Task: estimate the LDA result for Rb3Tl2InO6 [C2/m].
Answer: calculated band gap 1.11 eV

Task: estimate the PBEsol result for tetragonal ZrV₃P₂ [I4mm, no. 107].
Answer: calculated band gap 0.00 eV

Task: estimate the r²SCAN result for cubic ScIn₃ [Fm3̄m, no. 225].
Answer: average DOS within approximately ±0.2 eV of the Fermi level 0.759 states/eV per atom and average Fermi velocity 6.494 10⁵ m/s

Task: estimate the PBEsol result for hexagonal Pt₅Rh [P6̄2m, no. 189].
Answer: C44 32.98 GPa, directionally averaged bare plasma frequency 6.583 eV, unscreened plasma frequency along c 5.880 eV, orientationally averaged ρλ figure of merit 4.679 10⁻¹⁶ Ω m², ρ0λ within the basal plane 4.368 10⁻¹⁶ Ω m² and ρλ along the c-axis 5.454 10⁻¹⁶ Ω m²

Q: What does HISS give for tetragonal Ti₃NiRh₂ [P4/mmm, no. 123]?
A: The average DOS within approximately ±0.2 eV of the Fermi level is 0.599 states/eV per atom.

Q: What does PBEsol give for Pd6CuAu2Zn3 [Cmmm]?
A: The E_f is -0.36 eV/atom.

Task: estimate the PBEsol result for trigonal Al₂BP₂As [P3m1, no. 156].
Answer: polycrystalline transverse sound velocity 4.239 km/s and Debye temperature derived from elastic moduli 533.1 K

Task: estimate the r²SCAN result for tetragonal Cd₂GeSe₄ [I4̄2m, no. 121].
Answer: lattice constant a 6.166 Å, c 10.57 Å, ρ 5.067 g cm⁻³, mean nearest-neighbor separation 2.451 Å and average distance from Cd to its 4 nearest neighbors 2.659 Å